First-principles data

Calculations on InSbS3 in Cmc21 with r²SCAN+D3(BJ) yield a hole conductivity effective mass (directional harmonic mean) of 0.561 m0. Calculations on Li2MgGeTe4 in I-4 (-1% biaxial strain in the (001) plane) with r2SCAN meta-GGA yield a strain energy of 0.495 meV atom⁻¹ and an average in-plane stress (tensile positive) of -0.257 GPa. With r2SCAN meta-GGA, we obtain for MgMnPt4Au2N2 in I4/mmm (remark: not the ground state) an electronic DOS in a window of about ±0.2 eV centered on the Fermi energy of 0.343 states/eV per atom, a spin polarisation of the electronic states near the Fermi level of -3.19 % and a max. atomic spin moment ms of 3.377 μ_B. With BLYP, we obtain for IrCuGa4 in P4/mmm an E_f of -0.24 eV atom⁻¹.